First-principles data

1. Pt₂Al in Pnma, Sn-on-Pt substitution (Sn_Pt) (site 1 of 2), 1 in every 16 substituted: HSE06 DOS within ~0.4 eV of EF 0.221 states/eV per atom
2. MnZnF₄(010) surface in P2₁/c, t_film = 7.2 Å: PBEsol (remark: not the ground state) electron affinity 4.34 eV